[LDA (VWN)] CsTlZrBr6 (cesium thallium zirconium bromide) (space group R3, #146) (remark: doubtful: it includes the strain energy of another functional's geometry): excess enthalpy over a mechanical mixture of R-3 Tl2ZrBr6 and R-3 Cs2ZrBr6 = 8.826 meV/atom